DFT results

compound	case	theory	remark	result
w-GaN:La with La at 8.33% of cation sites	(0001) film, -1% epitaxial strain, one Ga44La4N48 SQS supercell, single-domain state	r2SCAN	the same calculation in r2SCAN+rVV10 missed its lab check	piezoelectric strain coefficient d33,f of a clamped thin film, normal to the film plane 2.11 pm/V
polar Pca2₁ phase of HfO2 with 6.25 cat.% La and compensating vacancies on 1.56% of O sites	film orientation (001), biaxial strain -1%, alloy model: one Hf30La2O63 SQS, domain state: single, tensor axes: 1 = long axis, 3 = P direction from the fluorite reference	LDA	not checked against measurements	piezoelectric strain coefficient d33,f of a clamped thin film, normal to the film plane -3.42 pm/V
w-GaN:Gd with Gd at 16.7% of cation sites	(0001) film, +1% epitaxial strain, one Ga40Gd8N48 SQS supercell, single-domain state	r2SCAN+rVV10	this method missed its lab check	piezoelectric strain coefficient d33,f of a clamped thin film, normal to the film plane 5.10 pm/V
polar Pca2₁ phase of ZrO2 with 6.25 cat.% Sc and compensating vacancies on 1.56% of O sites	film orientation (111), biaxial strain 0%, alloy model: one Zr30Sc2O63 SQS, domain state: single, tensor axes: 1 = long axis, 3 = P direction from the fluorite reference	r2SCAN	not checked against measurements	piezoelectric strain coefficient d33,f of a clamped thin film, normal to the film plane -1.57 pm/V
w-AlN:Sc with Sc at 33.3% of cation sites	(0001) film, -1% epitaxial strain, one Al32Sc16N48 SQS supercell, single-domain state	LDA	not checked against measurements	piezoelectric strain coefficient d33,f of a clamped thin film, normal to the film plane 11.32 pm/V
cation-deficient wurtzite Al0.75Sc0.25N with 2.08% of cation sites vacant to compensate Hf on 6.25% of cation sites	(0001) film, -1% epitaxial strain, one Al32Sc12Hf3N48 SQS supercell, single-domain state	PBEsol	the same calculation in r2SCAN+rVV10 missed its lab check	piezoelectric strain coefficient d33,f of a clamped thin film, normal to the film plane 12.98 pm/V
polar orthorhombic (Pca21) Hf0.5Zr0.5O2 with Gd on 6.25% of the cation sites and compensating vacancies on 1.56% of the O sites	(001) film at -2% biaxial strain, one quasi-random Hf15Zr15Gd2O63 cell, single domain, axis 1 the long one and 3 along the polarization as counted from fluorite	r2SCAN	not checked against measurements	piezoelectric strain coefficient d33,f of a clamped thin film, normal to the film plane -2.03 pm/V
polar Pca2₁ phase of Hf0.5Zr0.5O2 with 6.25 cat.% Sr and compensating vacancies on 3.12% of O sites	film orientation (111), biaxial strain 0%, alloy model: one Hf15Zr15Sr2O62 SQS, domain state: single, tensor axes: 1 = long axis, 3 = P direction from the fluorite reference	r2SCAN+rVV10	not checked against measurements	piezoelectric strain coefficient d33,f of a clamped thin film, normal to the film plane -3.60 pm/V
polar Pca2₁ phase of ZrO2 with 6.25 cat.% Gd and compensating vacancies on 1.56% of O sites	film orientation (111), biaxial strain +2%, alloy model: one Zr30Gd2O63 SQS, domain state: single, tensor axes: 1 = long axis, 3 = P direction from the fluorite reference	r2SCAN+rVV10	not checked against measurements; functionals disagree widely	piezoelectric strain coefficient d33,f of a clamped thin film, normal to the film plane 2.95 pm/V
wurtzite Al0.75Sc0.25N doped with O (6.25% of anion sites), charge-compensated by cation vacancies (2.08% of cation sites)	(0001) film, 0% epitaxial strain, one Al35Sc12N45O3 SQS supercell, single-domain state	r2SCAN	the same calculation in r2SCAN+rVV10 missed its lab check	piezoelectric strain coefficient d33,f of a clamped thin film, normal to the film plane 7.82 pm/V
cation-deficient wurtzite AlN with 2.08% of cation sites vacant to compensate Zr on 6.25% of cation sites	(0001) film, -3% epitaxial strain, one Al44Zr3N48 SQS supercell, single-domain state	LDA	the same calculation in r2SCAN+rVV10 missed its lab check	piezoelectric strain coefficient d33,f of a clamped thin film, normal to the film plane 6.43 pm/V
Pca2₁ HfO2	single-domain (001) epitaxial film at +1% in-plane biaxial strain, 1 ∥ long axis, 3 ∥ polarization defined relative to the fluorite phase	LDA	not checked against measurements	piezoelectric strain coefficient d33,f of a clamped thin film, normal to the film plane -4.52 pm/V
cation-deficient wurtzite Al0.75Sc0.25N with 2.08% of cation sites vacant to compensate Si on 6.25% of cation sites	(0001) film, +3% epitaxial strain, one Al32Sc12Si3N48 SQS supercell, single-domain state	r2SCAN+rVV10	this method missed its lab check; functionals disagree widely	piezoelectric strain coefficient d33,f of a clamped thin film, normal to the film plane 21.03 pm/V
polar Pca2₁ phase of HfO2 with 6.25 cat.% Er and compensating vacancies on 1.56% of O sites	film orientation (001), biaxial strain -2%, alloy model: one Hf30Er2O63 SQS, domain state: single, tensor axes: 1 = long axis, 3 = P direction from the fluorite reference	r2SCAN	not checked against measurements	piezoelectric strain coefficient d33,f of a clamped thin film, normal to the film plane -1.50 pm/V
polar orthorhombic (Pca21) HfO2 with In on 6.25% of the cation sites and compensating vacancies on 1.56% of the O sites	(001) film at -2% biaxial strain, one quasi-random Hf30In2O63 cell, single domain, axis 1 the long one and 3 along the polarization as counted from fluorite	LDA	not checked against measurements	piezoelectric strain coefficient d33,f of a clamped thin film, normal to the film plane -1.75 pm/V
w-AlN:B with B at 16.7% of cation sites	(0001) film, -1% epitaxial strain, one Al40B8N48 SQS supercell, single-domain state	LDA	the same calculation in r2SCAN+rVV10 missed its lab check; functionals disagree widely	piezoelectric strain coefficient d33,f of a clamped thin film, normal to the film plane 2.73 pm/V
w-AlN:Sc with Sc at 25% of cation sites	(0001) film, -2% epitaxial strain, one Al36Sc12N48 SQS supercell, single-domain state	PBEsol	not checked against measurements	piezoelectric strain coefficient d33,f of a clamped thin film, normal to the film plane 6.19 pm/V
polar orthorhombic (Pca21) HfO2 with uncompensated vacancies on 1.56% of the O sites	(111) film at -2% biaxial strain, Hf32O63 cell, single domain, axis 1 the long one and 3 along the polarization as counted from fluorite	LDA	not checked against measurements	piezoelectric strain coefficient d33,f of a clamped thin film, normal to the film plane -2.13 pm/V
polar orthorhombic (Pca21) Hf0.5Zr0.5O2 with La on 6.25% of the cation sites and compensating vacancies on 1.56% of the O sites	(001) film at -2% biaxial strain, one quasi-random Hf15Zr15La2O63 cell, single domain, axis 1 the long one and 3 along the polarization as counted from fluorite	PBEsol	not checked against measurements; functionals disagree widely	piezoelectric strain coefficient d33,f of a clamped thin film, normal to the film plane -2.58 pm/V
polar Pca2₁ phase of Hf0.5Zr0.5O2 with 3.12 cat.% Ba and compensating vacancies on 1.56% of O sites	film orientation (001), biaxial strain 0%, alloy model: one Zr16Hf15BaO63 SQS, domain state: single, tensor axes: 1 = long axis, 3 = P direction from the fluorite reference	r2SCAN	not checked against measurements	piezoelectric strain coefficient d33,f of a clamped thin film, normal to the film plane -3.70 pm/V
w-ZnO:Be with Be at 25% of cation sites	(0001) film, +3% epitaxial strain, one Zn36Be12O48 SQS supercell, single-domain state	r2SCAN	the same calculation in r2SCAN+rVV10 missed its lab check	piezoelectric strain coefficient d33,f of a clamped thin film, normal to the film plane 8.53 pm/V
wurtzite AlN with Zn on 8.33% of the cation sites and Ti on 8.33% of the cation sites	(0001) film at -3% biaxial strain, one quasi-random Al40Zn4Ti4N48 cell, single domain	r2SCAN	the same calculation in r2SCAN+rVV10 missed its lab check	piezoelectric strain coefficient d33,f of a clamped thin film, normal to the film plane 2.51 pm/V
w-GaN:Gd with Gd at 8.33% of cation sites	(0001) film, -2% epitaxial strain, one Ga44Gd4N48 SQS supercell, single-domain state	r2SCAN	the same calculation in r2SCAN+rVV10 missed its lab check	piezoelectric strain coefficient d33,f of a clamped thin film, normal to the film plane 1.74 pm/V
Mg-Ta co-doped wurtzite AlN with 25% Mg and 12.5% Ta on the cation sites	(0001) film, -2% epitaxial strain, one Al30Mg12Ta6N48 SQS supercell, single-domain state	r2SCAN	the same calculation in r2SCAN+rVV10 missed its lab check	piezoelectric strain coefficient d33,f of a clamped thin film, normal to the film plane 4.92 pm/V
polar orthorhombic (Pca21) ZrO2 with Al on 12.5% of the cation sites and Nb on 12.5% of the cation sites	stress-free, one quasi-random Zr24Al4Nb4O64 cell, single domain, axis 1 the long one and 3 along the polarization as counted from fluorite	PBEsol	not checked against measurements	d33,f (clamped film, along c) -5.46 pm/V
polar Pca2₁ phase of ZrO2 with 6.25 cat.% In and compensating vacancies on 1.56% of O sites	film orientation (001), biaxial strain +2%, alloy model: one Zr30In2O63 SQS, domain state: single, tensor axes: 1 = long axis, 3 = P direction from the fluorite reference	r2SCAN	not checked against measurements	piezoelectric strain coefficient d33,f of a clamped thin film, normal to the film plane -5.42 pm/V
Hf0.5Zr0.5O2 (Pca2₁) doped with Ce at 6.25% of the cation sublattice	film orientation (111), biaxial strain +3%, alloy model: one Hf15Zr15Ce2O64 SQS, domain state: single, tensor axes: 1 = long axis, 3 = P direction from the fluorite reference	PBEsol	not checked against measurements	piezoelectric strain coefficient d33,f of a clamped thin film, normal to the film plane 0.04 pm/V
polar Pca2₁ phase of HfO2 with 6.25 cat.% Sr and compensating vacancies on 3.12% of O sites	film orientation (001), biaxial strain +2%, alloy model: one Hf30Sr2O62 SQS, domain state: single, tensor axes: 1 = long axis, 3 = P direction from the fluorite reference	r2SCAN	not checked against measurements	piezoelectric strain coefficient d33,f of a clamped thin film, normal to the film plane -6.44 pm/V
w-Al0.75Sc0.25N:Ga with Ga at 16.7% of cation sites	(0001) film, +3% epitaxial strain, one Al28Sc12Ga8N48 SQS supercell, single-domain state	LDA	the same calculation in r2SCAN+rVV10 missed its lab check	piezoelectric strain coefficient d33,f of a clamped thin film, normal to the film plane 18.32 pm/V
wurtzite Al0.67Sc0.33N with B on 8.33% of the cation sites	(0001) film at +1% biaxial strain, one quasi-random Al28Sc16B4N48 cell, single domain	r2SCAN	the same calculation in r2SCAN+rVV10 missed its lab check	piezoelectric strain coefficient d33,f of a clamped thin film, normal to the film plane 13.33 pm/V
HfO2 in the polar orthorhombic Pca2_1 structure with Al replacing 12.5% and Ge replacing 6.25% of the cations, charge-balanced by vacancies on 3.12% of the O sites	zero stress, single Hf26Al4Ge2O62 SQS, single domain, axis 1 ∥ long axis, axis 3 ∥ P (fluorite reference)	LDA	not checked against measurements; the polar phase is strongly distorted	d33,f (clamped film, along c) -2.04 pm/V
polar orthorhombic (Pca21) Hf0.5Zr0.5O2 with Ga on 12.5% of the cation sites and compensating vacancies on 3.12% of the O sites	(111) film at +2% biaxial strain, one quasi-random Hf14Zr14Ga4O62 cell, single domain, axis 1 the long one and 3 along the polarization as counted from fluorite	r2SCAN	not checked against measurements; the polar phase is strongly distorted	piezoelectric strain coefficient d33,f of a clamped thin film, normal to the film plane 0.61 pm/V